Calculated properties

monoclinic Cu$_2$GaY$_2$ (space group C2/m, no. 12), neutral Ga on the Y site, 35-atom cell by r2SCAN meta-GGA -> avg. 1NN radial relaxation around the defect (+ outward, − inward) -0.069 angstrom, displacement d$_{max}$ of the most displaced host atom 0.286 angstrom
monoclinic AlGa$_5$NP$_5$ (space group Pm, no. 6), neutral N on the P site (site 2 of 5), 24-atom cell by r2SCAN meta-GGA -> avg. 1NN radial relaxation around the defect (+ outward, − inward) -0.286 angstrom, displacement d$_{max}$ of the most displaced host atom 0.380 angstrom
cubic Pt$_{12}$W (space group Im-3, no. 204), neutral missing Pt atom, 26-atom cell by r2SCAN meta-GGA -> avg. 1NN radial relaxation around the defect (+ outward, − inward) -0.047 angstrom, displacement d$_{max}$ of the most displaced host atom 0.099 angstrom
Ga8Se3S5 (space group P3m1), neutral S vacancy (site 2 of 5), 48-atom cell by HSE06+D3 -> avg. 1NN radial relaxation around the defect (+ outward, − inward) -0.268 angstrom, displacement d$_{max}$ of the most displaced host atom 0.268 angstrom